First-principles data

When C10H14O4Pt (P-1, #2) (-0.8% biaxial strain in the (001) plane) is calculated with r2SCAN+rVV10, the CBM effective mass is 2.38 m₀.